{"formula": "the reaction NH3* → NH2* + H* on Si-terminated TaSi2(10-12) precovered with 7.9 N per nm²", "case": "1.53 nm² cell", "xc": "rev-vdW-DF2", "remark": "this method missed its lab check on clean surfaces' barriers; the barrier may be too high, as the path starts above the reactants' lowest state; the surface itself rearranges; the layer rearranges into a higher form than its reference, and a lower one may exist; the search may have missed a lower arrangement of the layer; may include a further rebuilding of the surface", "energy of the transition state less that on the clean surface, both relative to the gas [eV]": -0.33}
{"formula": "Ti(CH3CH(CH3)O)4* → Ti(CH3CH(CH3)O)3* + CH3CH(CH3)O* over Si-terminated C54 TiSi2(111) at 4.4 preadsorbed I per nm²", "case": "slab cell with a surface area of 1.82 nm²", "xc": "rev-vdW-DF2", "remark": "this method missed its lab check on clean surfaces' barriers; the surface itself rearranges; the layer rearranges into a higher form than its reference, and a lower one may exist; only an estimate, as no saddle converged; it binds differently on the clean surface", "energy of the transition state less that on the clean surface, both relative to the gas [eV]": 0.49}
{"formula": "H loss from adsorbed CoH(PF3)4 to give Co(PF3)4* and H* on the Co/Si termination of CoSi(100) after preadsorption of 2.6 N(CH3)2/nm²", "case": "slab cell with a surface area of 1.56 nm²", "xc": "optB88-vdW//rev-vdW-DF2", "remark": "the same calculation in rev-vdW-DF2 missed its lab check on clean surfaces' barriers; the clean surface's value is doubtful", "energy of the transition state less that on the clean surface, both relative to the gas [eV]": 0.22}
{"formula": "Si2Cl6* → SiCl2SiCl3* + Cl* on NiSi(111), Ni/Si termination, 1.9 OCH(CH3)CH2NMe2 per nm² precoverage", "case": "1.54 nm² cell, dmap: 1-dimethylamino-2-propoxide", "xc": "optB88-vdW//rev-vdW-DF2", "remark": "the same calculation in rev-vdW-DF2 missed its lab check on clean surfaces' barriers; the layer has a lower arrangement that the search missed; the saddle is mainly another motion than the bond's breaking; the clean surface's cell may differ in width", "energy of the transition state less that on the clean surface, both relative to the gas [eV]": -0.19}
{"formula": "reaction Rh(MeCp)(chd)* → Rh(cyclo[CH2CHCHCHCHCH])(MeCp)* + H* on Rh(211) precovered with 7.3 CO per nm²", "case": "1.78 nm² cell, chd: 1,3-cyclohexadiene", "xc": "r²SCAN+rVV10//rev-vdW-DF2", "remark": "the same calculation in rev-vdW-DF2 missed its lab check on clean surfaces' barriers; the barrier may be too low, as DFT didn't follow the whole path; the slab's lower magnetic state isn't used; the clean surface's value is doubtful", "energy of the transition state less that on the clean surface, both relative to the gas [eV]": 1.44}
{"formula": "ALD surface step MoBr4* + Al* → MoBr3* + AlBr* on Mo(110) with 14.3 nm⁻² of preadsorbed Al", "case": "slab cell with a surface area of 1.12 nm²", "xc": "rev-vdW-DF2", "remark": "this method missed its lab check on clean surfaces' barriers; the clean surface was searched harder than the layer", "energy of the transition state less that on the clean surface, both relative to the gas [eV]": 3.14}
{"formula": "the reaction Ir(C2H4)2(acac)* → Ir(C2H4)2* + acac* on Ir(111) precovered with 7.4 Si per nm²", "case": "1.61 nm² cell, acac: acetylacetonate", "xc": "optB88-vdW//rev-vdW-DF2", "remark": "the same calculation in rev-vdW-DF2 missed its lab check on clean surfaces' barriers; the clean surface's value is doubtful", "energy of the transition state less that on the clean surface, both relative to the gas [eV]": -0.87}
{"formula": "SiH2I2(a) → SiHI2(a) + H(a) on Si-terminated t-MoSi2(112) predosed to a coverage of 6.5 Br atoms/nm²", "case": "slab cell with a surface area of 1.24 nm²", "xc": "r²SCAN+rVV10//rev-vdW-DF2", "remark": "the same calculation in rev-vdW-DF2 missed its lab check on clean surfaces' barriers; the layer has a lower arrangement that the search missed; the surface itself rearranges; the layer rearranges into a higher form than its reference, and a lower one may exist; it binds differently on the clean surface", "energy of the transition state less that on the clean surface, both relative to the gas [eV]": 1.37}
{"formula": "the reaction MoO2Cl2* + Si* → MoO2Cl* + SiCl* on Si-terminated Mo3Si(110) precovered with 8.9 Si per nm²", "case": "1.35 nm² cell", "xc": "r²SCAN+rVV10//rev-vdW-DF2", "remark": "the same calculation in rev-vdW-DF2 missed its lab check on clean surfaces' barriers; the surface itself rearranges; the layer rearranges into a higher form than its reference, and a lower one may exist; a lower path, on which other bonds change too, may exist; further bonds break past the saddle", "energy of the transition state less that on the clean surface, both relative to the gas [eV]": 0.54}
{"formula": "reaction HI* → H* + I* on Ru(0001) precovered with 1.9 (Cp) per nm²", "case": "slab cell with a surface area of 1.59 nm²", "xc": "r²SCAN+rVV10//rev-vdW-DF2", "remark": "the same calculation in rev-vdW-DF2 missed its lab check on clean surfaces' barriers; the clean surface's value is doubtful; the clean surface's cell may differ in width", "energy of the transition state less that on the clean surface, both relative to the gas [eV]": 0.30}
{"formula": "the reaction Ru(acac)3* → Ru(CH3C(O)CC(CH3)O)(acac)2* + H* on Al-terminated RuAl(100) precovered with 14.9 Al per nm²", "case": "1.61 nm² cell, acac: acetylacetonate", "xc": "r²SCAN+rVV10//rev-vdW-DF2", "remark": "the same calculation in rev-vdW-DF2 missed its lab check on clean surfaces' barriers; the barrier may be far too high, as the path may not begin at the reactant's lowest pose; the layer is metastable; the barrier may be too low, as DFT didn't follow the whole path; it binds differently on the clean surface", "energy of the transition state less that on the clean surface, both relative to the gas [eV]": -1.38}
{"formula": "reaction Ru(CO)4* → Ru(CO)3* + CO* on Ru/Si-terminated CsCl-type RuSi(110) precovered with 10.3 H per nm²", "case": "slab cell with a surface area of 0.97 nm²", "xc": "r²SCAN+rVV10//rev-vdW-DF2", "remark": "the same calculation in rev-vdW-DF2 missed its lab check on clean surfaces' barriers; the layer rearranges into a higher form than its reference, and a lower one may exist; only an estimate, as no saddle converged; the clean surface's value is doubtful", "energy of the transition state less that on the clean surface, both relative to the gas [eV]": 0.02}
{"formula": "reaction NiCp(NO)* → Ni(Cp)* + NO* on Si-terminated NiSi2(111) precovered with 5.2 I per nm²", "case": "slab cell with a surface area of 1.15 nm²", "xc": "r²SCAN+rVV10//rev-vdW-DF2", "remark": "the same calculation in rev-vdW-DF2 missed its lab check on clean surfaces' barriers; it binds differently on the clean surface", "energy of the transition state less that on the clean surface, both relative to the gas [eV]": 0.85}
{"formula": "reaction ScCp2Cl* → ScCp2* + Cl* on Al/Sc-terminated Al3Sc(111) precovered with 15.3 Al per nm²", "case": "slab cell with a surface area of 2.03 nm²", "xc": "optB88-vdW//rev-vdW-DF2", "remark": "the same calculation in rev-vdW-DF2 missed its lab check on clean surfaces' barriers; the surface itself rearranges; the layer rearranges into a higher form than its reference, and a lower one may exist; only an estimate, as no saddle converged; it binds differently on the clean surface", "energy of the transition state less that on the clean surface, both relative to the gas [eV]": 0.07}
{"formula": "reaction SiH3N(CH3)2* → N(CH3)2* + SiH3* on Si-terminated IrSi(011) (axes b < a < c) precovered with 7.6 Cl per nm²", "case": "slab cell with a surface area of 1.57 nm²", "xc": "r²SCAN+rVV10//rev-vdW-DF2", "remark": "the same calculation in rev-vdW-DF2 missed its lab check on clean surfaces' barriers; the layer rearranges into a higher form than its reference, and a lower one may exist; it binds differently on the clean surface; the clean surface's value is doubtful", "energy of the transition state less that on the clean surface, both relative to the gas [eV]": 3.10}
{"formula": "reaction Al(CH3)2Cl* → Al(CH3)2* + Cl* on Al-terminated γ-TiAl(110) precovered with 4.4 N(CH3)2 per nm²", "case": "slab cell with a surface area of 1.37 nm²", "xc": "rev-vdW-DF2", "remark": "this method missed its lab check on clean surfaces' barriers; the saddle has no imaginary mode on a rigid slab; the layer rearranges into a higher form than its reference, and a lower one may exist; it binds differently on the clean surface", "energy of the transition state less that on the clean surface, both relative to the gas [eV]": 1.46}
{"formula": "reaction Al(N(CH3)2)* → Al* + N(CH3)2* on Al/Rh-terminated RhAl(110) precovered with 5.9 P per nm²", "case": "slab cell with a surface area of 1.01 nm²", "xc": "optB88-vdW//rev-vdW-DF2", "remark": "the same calculation in rev-vdW-DF2 missed its lab check on clean surfaces' barriers; the barrier may be too high, as the path starts above the reactants' lowest state; the surface itself rearranges", "energy of the transition state less that on the clean surface, both relative to the gas [eV]": -0.22}
{"formula": "the reaction H2* → 2 H* on Ni-terminated δ-Ni2Si(100) (axes b < a < c) precovered with 13.4 Si per nm²", "case": "1.05 nm² cell", "xc": "optB88-vdW//rev-vdW-DF2", "remark": "the same calculation in rev-vdW-DF2 missed its lab check on clean surfaces' barriers; it binds differently on the clean surface", "energy of the transition state less that on the clean surface, both relative to the gas [eV]": 0.80}
{"formula": "the reaction AlH(CH3)2* → Al(CH3)2* + H* on Al-terminated θ-CuAl2(001) precovered with 1.1 iPr-amd per nm²", "case": "1.83 nm² cell, iPr-amd: N,N'-diisopropylacetamidinate", "xc": "r²SCAN+rVV10//rev-vdW-DF2", "remark": "the same calculation in rev-vdW-DF2 missed its lab check on clean surfaces' barriers; the clean surface's cell may differ in width", "energy of the transition state less that on the clean surface, both relative to the gas [eV]": 0.01}